AgAu2SrZn (space group No. 119) by r²SCAN -> EFG Vzz (Zn) -0.36 ×10²¹ V/m², Zn quadrupolar asymmetry parameter ηQ 0.00, unsigned quadrupole coupling constant (QCC) of Zn 1.05 MHz, highest Zn NQR frequency 0.315 MHz